Calculated properties

1. orthorhombic WSSe (#51), freestanding sheet, thickness of 4 layers: r²SCAN+D3(BJ) electron affinity χ 3.95 eV
2. orthorhombic PdTl$_2$ClBr$_3$ (#38), (010)-oriented surface, 15.2 Å thin film: hybrid DFT (HSE06) electron affinity χ 3.55 eV
3. WMoS3Se, sheet: DFT (r2SCAN) (remark: doubtful) electron affinity χ 4.33 eV
4. MoWSSe$_3$, neutral vacancy on the Se sublattice (VSe) (site 2 of 3) in a sheet, cell size N$_{atoms}$ = 36: DFT (PBEsol) (remark: doubtful) electron affinity χ 4.46 eV
5. orthorhombic ordered In$_{0.5}$Al$_{0.5}$N (#33), (010)-oriented surface, 16.6 Å thin film: DFT (r2SCAN) electron affinity χ 3.98 eV
6. orthorhombic CrAsTe (#29), (100)-oriented surface, 12.6 Å thin film: hybrid DFT (HSE06) electron affinity χ 4.71 eV
7. CdZn3S3Se (Cm), (010) surface, 9.8 Å film: MS-PBEl electron affinity χ 3.47 eV
8. monoclinic Sn$_2$Pb$_3$S$_5$ (#12), (010)-oriented surface, 8.2 Å thin film: DFT (r2SCAN) electron affinity χ 3.31 eV
9. orthorhombic VCuK$_2$Se$_4$ (#70), (100)-oriented surface, 6.9 Å thin film: HISS (remark: doubtful: the run may have ended in a false, metastable or unconverged electronic or spin state) electron affinity χ 4.17 eV
10. monoclinic CoTeI (#12), freestanding sheet, thickness of 2 layers: rVV10 electron affinity χ 4.53 eV
11. As$_2$Te$_3$, freestanding sheet: HISS electron affinity χ 4.18 eV
12. orthorhombic ZnHg$_2$S$_3$ (#36), (010)-oriented surface, 7.0 Å thin film: rMS-RPBEl electron affinity χ 4.20 eV
13. triclinic PdSe$_6$I$_2$ (#2), freestanding sheet, layer number N = 1: DFT-LDA electron affinity χ 4.45 eV
14. MoSTe, freestanding sheet: DFT (PBEsol) electron affinity χ 3.97 eV
15. Zn$_2$SrAs$_2$, thin (100)-oriented layer, ~8 Å thick, indexed on the ordered crystal's axes: DFT (r2SCAN) electron affinity χ 3.52 eV
16. Ca2V2O7 (C2/m), (110) surface, 5.6 Å film: PBEsol+U electron affinity χ 2.90 eV
17. NaCaP (F-43m), (110) surface, 14.2 Å film: optB88-vdW electron affinity χ 2.75 eV
18. orthorhombic ordered InP$_{0.8}$Sb$_{0.2}$ (#44), (010)-oriented surface, 10.6 Å thin film: DFT-LDA electron affinity χ 4.39 eV
19. TiSiO4 (P21/c), (010) surface, 8.8 Å film: LDA+U electron affinity χ 5.35 eV
20. monoclinic AlCsSe$_2$ (#15), (100)-oriented surface, 10.6 Å thin film: DFT-LDA electron affinity χ 2.79 eV
21. orthorhombic GaIn$_4$As$_2$Sb$_3$ (#44), (100)-oriented surface, 4.4 Å thin film: DFT-LDA electron affinity χ 4.14 eV
22. RaAgSF (P4/nmm), (100) surface, 8.6 Å film: hybrid DFT (HSE06) electron affinity χ 2.17 eV
23. tetragonal SnCdK$_2$S$_4$ (#82), (100)-oriented surface, 7.2 Å thin film: DFT (PBEsol) electron affinity χ 3.89 eV
24. orthorhombic SnPb$_2$S$_3$ (#59), (010)-oriented surface, 12.4 Å thin film: HSEsol electron affinity χ 3.15 eV
25. InGaS2 (C2/c), (010) surface, 11.9 Å film: DFT (PBEsol) electron affinity χ 5.19 eV
26. ScOCl, Br substituting for Cl (BrCl) in a sheet, site fraction 1/8: mTASK electron affinity χ 3.05 eV
27. orthorhombic PdCs$_2$Sb$_2$ (#63), (010)-oriented surface, 22.6 Å thin film: DFT (PBEsol) electron affinity χ 1.71 eV
28. hexagonal Mg$_3$N$_2$ (#194), (10$\bar{1}$0)-oriented surface, 6.0 Å thin film: DFT (r2SCAN) electron affinity χ 2.67 eV
29. ZrP$_2$O$_6$F$_2$, Cl substituting for F (ClF) in a sheet, site fraction 1/6: DFT (r2SCAN) (remark: doubtful) electron affinity χ 3.28 eV
30. CaZrO3, (010) film, about 10 Å thick (on the ordered crystal's own axes), with Sr for the outermost Ca: mBEEF electron affinity χ 1.24 eV
31. tetragonal Bi$_2$SnMg (#122), (110)-oriented surface, 7.1 Å thin film: HSEsol electron affinity χ 4.31 eV
32. zinc blende BePo, (110)-oriented surface, 10.3 Å thin film: hybrid DFT (HSE06) electron affinity χ 3.30 eV